First-principles data

Calculations on tungsten on the gallium site with added hydrogen near the interface of a-SiO2 on a-InGaZnO4 (6.1 Å into the amorphous InGaZnO4 from interface 1) with DFT-HSE06 (remark: one site in one model; includes a wider rearrangement of the stack; an unsure charge correction; the passivant doesn't stay bonded at the defect; not checked against measurements) yield a dissociation energy for release of a free H atom, defect charge q = +3 in both initial and final states of 2.68 eV, a binding energy E_b referenced to an isolated H atom, positive for a bound state, for the Fermi level at the valence band maximum of amorphous InGaZnO4 of 5.15 eV, an energy released on binding a free H atom, with the Fermi level at mid-gap of amorphous InGaZnO4 of 3.84 eV and an E_b(H) at E_F = E_C of a-InGaZnO4 (vs. free H atom, E_b > 0 means bound) of 2.68 eV.